First-principles data

* hydrogenated a-SiC containing 42 atom % H (Si40C44H60 supercell), reaction Si-CH3 + NH3 → Si-NH2 + CH4 of one molecule with one Si-CH3 bond, at one 1.89 Å bond picked as typical, with the attacked Si bonded to 4 C, and the leaving C to 3 H and 1 Si at angles of 104°, 109° and 122° to the bond, with the molecule beside it, before it reacts: r2SCAN+rVV10 (remark: the glass is a bond-switching model) Bader charge of the attacked Si 2.79 e, Bader charge of the leaving C -0.70 e, Bader charge of the molecule's N -1.20 e, Bader charge of the transferred H 0.40 e
* a-SiCN:H with 21 at.% H (modeled as Si46N32C26H28), reaction Si-C + H2O → Si-OH + H-C of one molecule with one Si-C bond, at one 1.92 Å bond picked as typical, with the attacked Si bonded to 1 H, 1 N and 2 C, and the leaving C to 4 Si at angles of 97°, 111° and 119° to the bond, with the molecule beside it, before it reacts: r2SCAN+rVV10 (remark: the glass is a bond-switching model) Bader charge of the attacked Si 2.89 e, Bader charge of the leaving C -2.65 e, Bader charge of the molecule's O -1.40 e, Bader charge of the transferred H 0.65 e
* organosilicate glass (SiCOH) with one methyl group to three Si (modelled as Si30C10O55H30), reaction Si-O + H2O → Si-OH + H-O of one molecule with one Si-O bond, at one 1.6 Å bond picked as typical, with the attacked Si bonded to 4 O, and the leaving O to 2 Si at an angle of 164° to the bond, in the product: r2SCAN+rVV10 (remark: the glass is a bond-switching model) Bader charge of the attacked Si 3.26 e, Bader charge of the leaving O -1.47 e, Bader charge of the molecule's O -1.47 e, Bader charge of the transferred H 0.65 e
* SiBCN glass (H atomic fraction 8%, model stoichiometry Si28B24N54C8H10), reaction Si-N + HF → Si-F + H-N of one molecule with one Si-N bond, at one 1.8 Å bond picked for a low transition state, with the attacked Si bonded to 3 N and 1 C, and the leaving N to 3 Si at angles of 100° and 107° to the bond, at the transition state: r2SCAN+rVV10 (remark: the glass is a bond-switching model; the attacked bond doesn't fully break) Bader charge of the attacked Si 2.98 e, Bader charge of the leaving N -2.10 e, Bader charge of the molecule's F -0.82 e, Bader charge of the transferred H 0.58 e
* p-OSG (SiCOH) with 2 CH3 per 3 Si (cell composition Si27C18O45H54), reaction Si-CH3 + HCl → Si-Cl + CH4 of one molecule with one Si-CH3 bond, at one 1.84 Å bond picked for a low transition state, with the attacked Si bonded to O at 1.62, O at 1.62, O at 1.63 and C at 1.84 Å, and the leaving C to 3 H and 1 Si at angles of 111°, 111° and 112° to the bond, before the molecule comes: r2SCAN+rVV10 (remark: the glass is a bond-switching model) Bader charge of the attacked Si 3.16 e, Bader charge of the leaving C -0.80 e
* a-SiOC (9 at.% C, H-free, Si42C10O64 supercell), reaction Si-O + H2 → Si-H + H-O of one molecule with one Si-O bond, in the transition-state structure for one 1.67 Å bond of the attacked SiO4 unit, selected for a low-energy TS, the leaving O bridging 2 Si at an angle of 158°: r2SCAN+rVV10 (remark: the glass is a bond-switching model) Bader charge of the attacked Si 3.21 e, Bader charge of the leaving O -1.52 e, Bader charge of the molecule's attacking H -0.43 e, Bader charge of the transferred H 0.38 e
* glassy Al2SiO5, reaction Si-O + HF → Si-F + H-O of one molecule with one Si-O bond, reacted configuration for one typical 1.63 Å bond, starting first shell of attacked Si: 4 O, of departing O: 2 Si, starting angle at O 170°: r2SCAN+rVV10 (remark: a learned potential made the glass; other bonds change too) Bader charge of the attacked Si 3.26 e, Bader charge of the leaving O -1.55 e, Bader charge of the molecule's F -0.87 e, Bader charge of the transferred H 0.69 e
* hydrogenated amorphous silicon carbonitride (SiCN:H) with 39% H (modelled as Si36N22C28H54), reaction Si-C + H2 → Si-H + H-C of one molecule with one Si-C bond, at one 1.95 Å bond picked for a low transition state, with the attacked Si bonded to 2 N and 2 C, and the leaving C to 1 H and 3 Si at angles of 85°, 108° and 122° to the bond, with the molecule beside it, before it reacts: r2SCAN+rVV10 (remark: the glass is a bond-switching model) Bader charge of the attacked Si 2.94 e, Bader charge of the leaving C -2.06 e, Bader charge of the molecule's attacking H 0.02 e, Bader charge of the transferred H -0.03 e
* hydrogenated amorphous silicon nitride (SiN:H) with 20% H (modelled as Si44N62H26), reaction Si-H + H2 → Si-H + H2 of one molecule with one Si-H bond, at one 1.48 Å bond picked for a low transition state, with the attacked Si bonded to 1 H and 3 N, and the leaving H to 1 Si, in the product: r2SCAN+rVV10 (remark: the glass is a bond-switching model) Bader charge of the attacked Si 3.00 e, Bader charge of the molecule's attacking H -0.68 e
* amorphous Si36F8O68 representing fluorosilicate glass (SiOF) with 7 at.% F, reaction Si-O + HF → Si-F + H-O of one molecule with one Si-O bond, precursor state, intact molecule beside a representative 1.63 Å bond in a 130° Si–O–Si bridge, target Si bound to 4 O, departing O to 2 Si: r2SCAN+rVV10 (remark: the glass is a bond-switching model) Bader charge of the attacked Si 3.27 e, Bader charge of the leaving O -1.62 e, Bader charge of the molecule's F -0.80 e, Bader charge of the transferred H 0.74 e
* Si52N56H16 model of Si-rich a-SiN:H with 13% hydrogen content, reaction Si-Si + H2O → Si-OH + H-Si of one molecule with one Si-Si bond, at one 2.26 Å bond picked for a low transition state, with the attacked Si bonded to 3 N and 1 Si, and the leaving Si to 3 N and 1 Si at angles of 96°, 109° and 122° to the bond, before the molecule comes: r2SCAN+rVV10 (remark: the glass is a bond-switching model) Bader charge of the attacked Si 2.72 e, Bader charge of the leaving Si 1.92 e
* organosilicate glass (SiCOH) with CH2 as a quarter of its bridges (modelled as Si32C16O48H32), reaction Si-C + H2O → Si-OH + H-C of one molecule with one Si-C bond, at one 1.87 Å bond picked for a low product, with the attacked Si bonded to 2 O and 2 C, and the leaving C to 2 H and 2 Si at angles of 107°, 111° and 116° to the bond, with the molecule beside it, before it reacts: r2SCAN+rVV10 (remark: the glass is a bond-switching model) Bader charge of the attacked Si 3.03 e, Bader charge of the leaving C -1.46 e, Bader charge of the molecule's O -1.24 e, Bader charge of the transferred H 0.61 e